rev-vdW-DF2 run on cyclo[CCH(O)CHCHCHCH](ads) + O(ads) → cyclo[CCCH(O)CHCHCH](ads) + OH(ads) on Ru(10-11) finished: C–H distance in the transition state, breaking bond = 1.38 Å, TS H···O distance (bond formation) = 1.26 Å, TS imaginary mode frequency with a frozen slab (absolute value) = 1541 cm⁻¹, net adsorbate charge at the transition state from Bader analysis = -1.76 e, ZPVE correction to the forward barrier height = -0.12 eV